Calculated properties

monoclinic hafnium(IV) oxide [P21/c], Y-for-Hf substitution complexed with a Nb-for-Hf substitution (Y_Hf–Nb_Hf), q = -1, S = 1/2, approximately C1 symmetry by PBEsol on HSE06 geometries → total hafnium spin population 0.09 electrons, total niobium spin population 0.67 electrons, total oxygen spin population 0.24 electrons, total yttrium spin population 0.00 electrons